Calculated properties

At the r2SCAN+D3(BJ) level, trigonal Sn3SSe5 (P3m1, #156) shows an electron effective mass of 0.35 m_e. According to mTASK, rhombohedral Cd2Mg5O7 (R3m, #160) has an electron effective mass of 0.51 m_e. According to HSE06, rhombohedral Cd2HgBeS4 (R3m, #160) has an electron effective mass of 0.18 m_e. At the r2SCAN level, monoclinic ScSb3Ga4O12 (P2, #3) shows an electron effective mass of 0.64 m_e.